DFT results

## WS3 [P6/mmm], at 3 GPa
DFT (PBE) results
calculated band gap Eg: 0.00 eV

## orthorhombic GaAlN2 [Pmn21, no. 31]
PET-OMAD-S (machine-learned potential) results
ΔE relative to the Pm configuration: 1.308 meV/atom